[r2SCAN+rVV10] Y2CuSe [R-3m]: formation energy from the elements = -1.07 eV atom⁻¹